First-principles data

With PBE+rVV10L, we obtain for the (001) surface of ReSTe (F-43m) (10.2 Å film) a work function Φ of 4.7 eV.
Calculations on the (112̄0) surface of rhombohedral ordered Sn₀.₂₅Ge₀.₇₅ (R3m) (H-terminated 4.2 Å slab) with r²SCAN yield a centre-to-centre vertical distance between the film's highest and lowest atoms other than hydrogen of 2.159 angstrom and a smallest separation between two non-hydrogen atoms of 2.431 angstrom.
Calculations on the (010) surface of TiW2 (Cmmm) (6.7 Å film) with PET-OMAD-S (machine-learned potential) yield a surface energy per unit area of 2.8 J m⁻².
With GGA-PBE, we obtain for triclinic ordered Cd₀.₅Hg₀.₂₅Zn₀.₂₅Se (P1) an a-axis lattice constant of 4.299 angstrom, a lattice parameter b of 7.462 angstrom and a cell length c of 7.475 angstrom.
With PET-OMat-S+D3(BJ) (machine-learned potential), we obtain for a sheet of trigonal ordered In₀.₅Ga₀.₅S (P3̄m1) (1L nanosheet) a ΔHf of -0.6 eV atom⁻¹.
Calculations on the (010) surface of monoclinic Si₃GeSn₂ (Cm) (H-terminated 6.2 Å slab) with GGA-PBE yield an electron affinity (EA) of 3.5 eV.
With r²SCAN, we obtain for the (001) surface of CrB-type CaSi (Cmcm) (5.8 Å film) a calculated energy band gap of 0.0 eV.
With WC, we obtain for orthorhombic Ru₃Ir₅ intermetallic (Amm2) a near-Fermi-level density of states (DOS, window half-width ≈ 0.4 eV) of 1.029 states/eV per atom.
With LDA, we obtain for the (101̄1) surface of rhombohedral AuCu₄ intermetallic (R3̄m) (9.2 Å thick film) a surface energy per unit area of 1.5 J m⁻². In the lab, Cu0.8Au0.2 (alloy) shows a mean surface energy of 1.16 J/m² (1123 K).
Calculations on a neutral C vacancy (next to 3 Ge and 1 Si) in GeSiC2 (R3m) (28-atom cell) with r²SCAN yield a calculated widest band gap in the vicinity of the Fermi level of 1.601 eV and a calculated occupied-unoccupied gap of 0.000 eV.
Calculations on the point defect Zn_{Pd} in monoclinic Ag₄PdCuSn₂ intermetallic (Pm) (sublattice concentration 1/4) with GGA-PBEsol yield an a-axis lattice constant of 5.011 angstrom, a lattice parameter b of 4.638 angstrom, a cell length c of 5.880 angstrom, an average distance from the impurity site to the 12 nearest atoms of 2.906 angstrom and a ΔV/V (per-atom volumes) of 0.584 %.
With r²SCAN+D3(BJ), we obtain for a neutral Te vacancy (next to 1 Nb and 2 W) in a sheet of WNbTe4 (36-atom cell) a work function Φ of 5.1 eV.
Calculations on the (010) surface of orthorhombic cobalt nickel silicide CoNiSi₂ (Pmc2₁) (17.5 Å thick film) with PET-OMat-S (machine-learned potential) yield a surface energy per unit area of 2.9 J m⁻².
With GGA-PBEsol, we obtain for SrPbHfTiO6 (Pmmm) a ΔHf of -2.9 eV atom⁻¹.
Calculations on the point defect Se_{S} in rhombohedral Be₅O₄S (R3m) (sublattice concentration 1/4) with PBE0@PBE yield a calculated widest band gap in the vicinity of the Fermi level of 1.956 eV and a calculated occupied-unoccupied gap of 1.956 eV.
Calculations on the (100) surface of orthorhombic lithium copper bromide LiCuBr₂ (Pmn2₁) (4.0 Å thick film) with GGA-PBE yield an electron affinity (EA) of 2.7 eV.
Calculations on the (010) surface of Ni2SiGe (Pmc21) (16.9 Å film) with GGA-PBEsol yield a work function Φ of 4.4 eV.
Calculations on orthorhombic ZnCdSiO₄ (Imma) with PBE+D3 yield a ΔHf of -1.8 eV atom⁻¹.
Calculations on the (111) surface of cubic NiCu₂ intermetallic (Fm3̄m) (9.5 Å thick film) with GGA-PBE yield a work function Φ of 5.1 eV.
Calculations on the (101̄0) surface of kagome FeGe (11.3 Å thick film) with GGA-PBEsol yield a work function Φ of 4.6 eV.
Calculations on the neutral point defect V_{S} (next to 3 Mo) in hexagonal titanium molybdenum sulfide TiMoS₄ (P6̄m2) (24-atom host supercell, chemical potentials taken from the elemental phases) with rev-vdW-DF2 yield a formation energy E_f of 3.5 eV.
Calculations on the (110) surface of orthorhombic titanium tantalum silicide TiTaSi₄ (F222) (6.2 Å thick film) with r²SCAN+rVV10 yield a work function Φ of 4.3 eV.
With HSE06@PBE, we obtain for the (001) surface of rock-salt MgS (Fm3̄m) (7.8 Å thick film) an electron affinity (EA) of 2.4 eV.
Calculations on monoclinic MnNa₃CAsO₇ (P2₁/m) with GGA-PBE yield a magnetic moment per atom of 0.4 μB/atom.
With r²SCAN, we obtain for rhombohedral ordered AlP₀.₅As₀.₂₅Sb₀.₂₅ (R3m) an a-axis lattice constant of 4.027 angstrom and a cell length c of 39.59 angstrom.
Calculations on rhombohedral ordered Sn₀.₅Ge₀.₅Se₀.₅Te₀.₅ (R3m) with rev-vdW-DF2 (remark: doubtful) yield a directional harmonic mean hole mass ⟨1/mh*⟩⁻¹ of 0.158 mₑ.
With rev-vdW-DF2, we obtain for Sb substituting for Se (next to 3 W) in WMoSe4 (P-6m2) (6.25% Sb) an a-axis lattice constant of 3.306 angstrom, a cell length c of 13.18 angstrom, an average distance from the impurity site to the 3 nearest atoms of 2.781 angstrom and a ΔV/V (per-atom volumes) of 1.119 %.
Calculations on C40 TaSi₂ (P6₂22) with LDA (remark: doubtful: it includes the strain energy of another functional's geometry) yield a ΔHf of -0.6 eV atom⁻¹. Experiment gives it a formation enthalpy of -28.5 kcal/mol (hexagonal, 298 K).
Calculations on monoclinic hafnium vanadium sulfide HfVS₄ (P2/m) with PBE+D3(BJ) yield a near-Fermi-level density of states (DOS, window half-width ≈ 0.4 eV) of 0.479 states/eV per atom, a degree of spin polarisation around EF of 70.22 % and a maximum spin magnetic moment on a single atom of 1.033 μ_B.
Calculations on the (112̄0) surface of hexagonal ordered Ta₀.₅Nb₀.₅C (P6̄m2) (6.1 Å thick film) with RPBE yield a near-Fermi-level density of states (DOS, window half-width ≈ 0.2 eV) of 0.409 states/eV per atom.
Calculations on monoclinic Zn₄MgHgS₄Se₂ (Cm) with r²SCAN yield a conduction-band effective mass of 0.17 mₑ.
With LAK, we obtain for the neutral point defect V_{B} in orthorhombic RuB₂ (supercell size: 24 atoms, chemical potential limit: Ru-rich) (remark: doubtful: it includes the strain energy of another functional's geometry) a formation energy E_f of 0.7 eV.